Simulation summary

r2SCAN+rVV10 predicts that ClF₅NRe (P2₁/m) has an electron mass (along b) of 19 m_e.